Crystal  Symmetry  Theory  Largest atomic spin magnetic moment [μB]
VPt2S4Te2  C2/m  r²SCAN  1.541